Simulation summary

formula & symmetry & system & method & remark & result \\
\hline
In2Te2Se & Cc & p-type carriers & HSE06 + spin-orbit coupling & - & maximum power factor per unit relaxation time (PF/τ) for Seebeck magnitudes ≥ 100 μV/K at 300 K 5.1 ×10¹⁰ W/(m K² s) \\
TbNaO2 & I41/amd & mobile electrons & r2SCAN + spin-orbit coupling & - & maximum power factor per unit relaxation time (PF/τ) for Seebeck magnitudes ≥ 100 μV/K at 300 K 5.5 ×10¹⁰ W/(m K² s) \\
hexagonal BaTiS3 & P63/mmc & electrons & HSE06 + spin-orbit coupling & - & maximum power factor per unit relaxation time (PF/τ) for Seebeck magnitudes ≥ 100 μV/K at 300 K 1.6 ×10¹⁰ W/(m K² s); maximum power factor per unit relaxation time (PF/τ) for Seebeck magnitudes ≥ 100 μV/K at 600 K 8.2 ×10¹⁰ W/(m K² s) \\
HgAg2GeSe3S & Cm & p-type carriers & HSE06 + spin-orbit coupling & - & maximum power factor per unit relaxation time (PF/τ) for Seebeck magnitudes ≥ 100 μV/K at 300 K 11 ×10¹⁰ W/(m K² s) \\
Sr3GeS4 & Pmn21 & holes & HSE06 + spin-orbit coupling & - & maximum S²σ/τ at 300 K 7.6 ×10¹⁰ W/(m K² s); maximum S²σ/τ at 600 K 15 ×10¹⁰ W/(m K² s); maximum S²σ/τ at 900 K 22 ×10¹⁰ W/(m K² s) \\
IrBi2 & P21/c & electrons & r2SCAN + spin-orbit coupling & The undoped crystal's own electrons and holes change the coefficient by 10 μV/K or more up to 10¹⁹ per cm³ at 300 K, up to 10²⁰ at 600 K and up to 10²⁰ at 900 K, and the second set's often at heavier doping and lower temperature too. Those values, of which some even have their sign reversed, hang on the overlap, and on giving electrons and holes the same relaxation time. HSE06 gives these bands a gap of 0.07 eV & maximum S²σ/τ at 300 K 10 ×10¹⁰ W/(m K² s); maximum S²σ/τ at 600 K 37 ×10¹⁰ W/(m K² s); maximum S²σ/τ at 900 K 62 ×10¹⁰ W/(m K² s) \\
Na2S5 & Pnma & holes & HSE06 + spin-orbit coupling & - & maximum S²σ/τ at 300 K 11 ×10¹⁰ W/(m K² s); maximum S²σ/τ at 600 K 18 ×10¹⁰ W/(m K² s); maximum S²σ/τ at 900 K 22 ×10¹⁰ W/(m K² s) \\
Mg2SnF6 & P-31m & holes & r2SCAN + spin-orbit coupling & - & maximum S²σ/τ at 300 K 12 ×10¹⁰ W/(m K² s); maximum S²σ/τ at 600 K 31 ×10¹⁰ W/(m K² s); maximum S²σ/τ at 900 K 42 ×10¹⁰ W/(m K² s) \\
SbPO4 (antimony(III) phosphate) & P21/m & mobile electrons & r2SCAN + spin-orbit coupling & - & maximum S²σ/τ at 300 K 14 ×10¹⁰ W/(m K² s); maximum S²σ/τ at 600 K 33 ×10¹⁰ W/(m K² s); maximum S²σ/τ at 900 K 45 ×10¹⁰ W/(m K² s) \\
Zn2GeSiP4 & I-4 & mobile electrons & HSE06 + spin-orbit coupling & - & maximum S²σ/τ at 300 K 9.6 ×10¹⁰ W/(m K² s); maximum S²σ/τ at 600 K 33 ×10¹⁰ W/(m K² s); maximum S²σ/τ at 900 K 64 ×10¹⁰ W/(m K² s) \\
lucabindiite (KAs4O6Cl) & - & mobile electrons & r2SCAN + spin-orbit coupling & - & maximum S²σ/τ at 300 K 14 ×10¹⁰ W/(m K² s); maximum S²σ/τ at 600 K 38 ×10¹⁰ W/(m K² s); maximum S²σ/τ at 900 K 55 ×10¹⁰ W/(m K² s) \\
Ge2TeSe & Pmc21 & p-type carriers & HSE06 + spin-orbit coupling & - & maximum power factor per unit relaxation time (PF/τ) for Seebeck magnitudes ≥ 100 μV/K at 300 K 23 ×10¹⁰ W/(m K² s) \\
Cu2BaO2 & I41/amd & mobile electrons & r2SCAN + spin-orbit coupling & - & maximum S²σ/τ at 300 K 2.9 ×10¹⁰ W/(m K² s); maximum S²σ/τ at 600 K 8.0 ×10¹⁰ W/(m K² s); maximum S²σ/τ at 900 K 14 ×10¹⁰ W/(m K² s) \\
CdBeS2 & Pmc21 & electrons & r2SCAN + spin-orbit coupling & - & maximum S²σ/τ at 300 K 2.1 ×10¹⁰ W/(m K² s); maximum S²σ/τ at 600 K 5.6 ×10¹⁰ W/(m K² s); maximum S²σ/τ at 900 K 10 ×10¹⁰ W/(m K² s) \\
Mg7Si8O22(O2) & C2/m & holes & HSE06 + spin-orbit coupling & The holes are so heavy that they may hop rather than move in bands, which the calculation assumes & maximum S²σ/τ at 300 K 0.18 ×10¹⁰ W/(m K² s); maximum S²σ/τ at 600 K 0.093 ×10¹⁰ W/(m K² s); maximum S²σ/τ at 900 K 0.063 ×10¹⁰ W/(m K² s) \\
CaMgS2 & R-3m & electrons & HSE06 + spin-orbit coupling & - & maximum S²σ/τ at 300 K 10 ×10¹⁰ W/(m K² s); maximum S²σ/τ at 600 K 29 ×10¹⁰ W/(m K² s); maximum S²σ/τ at 900 K 51 ×10¹⁰ W/(m K² s) \\